crystal  method  remark  ETS − EIS, with the adsorbed reactant as initial state [eV]
Ta(HCl)NCl3* → TaNCl3* + HCl* on the N-terminated ε-TaN(10-11) surface  optB88-vdW//rev-vdW-DF2  the same calculation in rev-vdW-DF2 missed its lab check; a reactant or product has no intact minimum  0.12